Calculated properties

r2SCAN+rVV10 run on HfAl2O5 (amorphous), reaction Hf-O + H2 → Hf-H + H-O of one molecule with one Hf-O bond, at one 2.11 Å bond picked as typical, with the attacked Hf bonded to 7 O, and the leaving O to 2 Al and 1 Hf at angles of 100° and 101° to the bond, with the molecule beside it, before it reacts (remark: a learned potential made the glass; other bonds change too) finished: leaving-group distance d(Hf–O_lg) at the attacked Hf = 2.12 Å, d(Hf–H) between the attacked atom and the attacking atom from the molecule = 3.37 Å, attacking hydrogen–transferred hydrogen separation = 0.75 Å, d(O_leaving–H_transferred) = 2.71 Å
r2SCAN+rVV10 run on amorphous Hf2Si2O5N2, reaction Hf-O + NH3 → Hf-NH2 + H-O of one molecule with one Hf-O bond, at one 2.24 Å bond picked for a low transition state, with the attacked Hf bonded to 6 O, and the leaving O to 1 Si and 2 Hf at angles of 98° and 142° to the bond, with the molecule beside it, before it reacts (remark: a learned potential made the glass; other bonds change too) finished: leaving-group distance d(Hf–O_lg) at the attacked Hf = 2.80 Å, distance between the attacked Hf and the N of the molecule = 2.97 Å, d(N_molecule–H_transferred) = 1.05 Å, d(O_leaving–H_transferred) = 1.67 Å